Crystal & Space group & Case & Method & Remark & Result \\
\hline
Sc5Te8 & C2/m & - & r²SCAN & - & cell length a 13.67 angstrom; length of lattice vector b 8.269 angstrom; c lattice constant 9.794 angstrom \\
IrCo6Ni5 & Immm & (001) surface, 5.2 Å film & PBEsol & - & work function Φ 4.85 eV \\
Ba2Zn3In4Sn & P-4m2 & neutral Zn-on-In antisite (site 2 of 3), 30-atom cell, from the pure elements & r²SCAN+SOC & doubtful: it includes the strain energy of another functional's geometry & formation enthalpy 0.61 eV \\
(010) monoclinic CaNb$_{2}$O$_{6}$ surface & C2/m, No. 12 & t$_{film}$ = 5.7 Å & HSE06 & - & calculated electronic band gap 5.02 eV \\